1. C-doped InN (P63mc, 2.78% of In sites substituted, 8.9×10²⁰ cm⁻³), periodic array of neutral dopants, undoped r2SCAN lattice, site symmetry m, no SOC: HSE06 on r2SCAN geometries (remark: not checked against measurements) penetration of the Fermi level into the conduction band of the impurity-free host with as many electrons in a uniform positive background 1.596 eV
2. AlP (F-43m) with S on 1.56% of the P sites (3.8×10²⁰ cm⁻³), periodic array of neutral dopants, at the undoped r2SCAN lattice, no spin-orbit coupling: r²SCAN (remark: not checked against measurements) Fermi energy measured from the bottom of the conduction band 0.228 eV